Calculated properties

Crystal; Symmetry; Case; Functional; Remark; E_vac − E_VBM [eV]
Mg2Cd3SSe4(11-20); R3m; 4.2 Å slab; DFT (LDA); -; 6.13
BaPtTe; P63/mmc; (11-20) surface, 6.9 Å film; MGGAC; -; 3.67
CsAuS (cesium gold sulfide); Cmcm; (100) facet, 10.4 Å slab; MS2; -; 4.05
NbSe2Cl2; P-1; sheet, 2 layers; vdW-DF3-opt1; -; 5.39
In4AlN3P2; R3m; (11-20) surface, 5.5 Å film; HISS+SOC; doubtful: this k-mesh is coarse for a metal; 5.73
Ag2GeS3(010); Cc; 18.1 Å slab; rev-vdW-DF2; -; 5.71
GaAl2Te3; C2/m; sheet, 1 layer; HSE06+D3(BJ); -; 5.40
NiBi2F8 (nickel bismuth fluoride); -; neutral vacancy on the fluorine sublattice (VF) (next to 2 Ni) in a sheet, 33-site supercell; HISS; -; 5.00
Cd2Hg3STe4; Cm; (010) surface, 9.0 Å film; optPBE-vdW; -; 5.36
Mg3SSe2; Immm; (100) surface, 7.6 Å film; DFT (r2SCAN); -; 5.37
Cs2PbCl6; P-3m1; (10-10) surface, 6.3 Å film; DFT (LDA); -; 6.31
Sr3SSe2(11-20); P-3m1; 6.5 Å slab; hybrid DFT (HSE06); -; 4.26
thiodithiazyl dichloride (N2S3Cl2); -; bromine dopant on a sulfur site (BrS) (site 3 of 3) in a sheet, site fraction 1/15; DFT (LDA); doubtful; 5.82
LiLa2SbO6(010); P21/c; 5.7 Å slab; DFT-PBEsol; -; 5.46
sodium bismuthide (Na3Bi); P-3c1; (10-10) facet, 13.5 Å slab; DFT (r2SCAN); -; 3.55
hexagonal barium bromide(10-10); -; 21.9 Å slab; DFT-PBEsol; -; 6.52